When Ni3Cu4 (C2/m) is calculated with PBE (remark: doubtful), the DOS within ~0.2 eV of E$_F$ is 0.828 states/eV per atom and the spin polarisation near the Fermi level is -22.84 %.
We ran revTPSS on orthorhombic BiInNi$_2$ (Pmn2$_1$, no. 31) and found that its DOS within ~0.2 eV of E$_F$ is 0.606 states/eV per atom.